Simulation summary

r2SCAN+rVV10 predicts that RbLi2AuSi4 (Pmmn) has a mean atomic volume of 22.3 Å3/atom.
DFT-r2SCAN predicts that LaB3O6 (lanthanum metaborate) (C2) has a computed energy band gap of 5.46 eV.